hydroxylated α-cristobalite SiO$_2$(101) (single silanols, 4.9 OH/nm²), C atom (in a molecule with no bond to the surface; bonded to 3 H and C; one of 3 alike) of intact adsorbed (2,4-dimethylpentadienyl)(ethylcyclopentadienyl)ruthenium, coverage 0.61 × 10¹⁴ cm⁻² by HSE06 ΔSCF on r2SCAN+rVV10 geometries (remark: its lab check passed, but had no case like this) → core-level C 1s binding energy (from the vacuum level of the adsorbate-free surface, calibrated to one measured line) 290.24 eV